First-principles data

crystal, space group, case, theory, calculated band gap [eV]
orthorhombic ordered Mg0.5Cd0.5S0.25Se0.25Te0.5, Pmm2, ε_biax = +1% in the (001) plane, HSE06@PBE, 1.89
monoclinic sodium lithium bismuth sulfide NaLi2Bi3S6, C2/m, ε_biax = +1.5% in the (010) plane, PBE, 1.45
cristobalite-type BAsO4, I-4, "(110) plane strained biaxially by +3%, remaining dimensions unchanged", revPBE+D3(BJ), 4.54
orthorhombic ordered Hf0.5Ti0.5Si, Cmmm, under an applied pressure of 5 GPa, r2SCAN, 0.00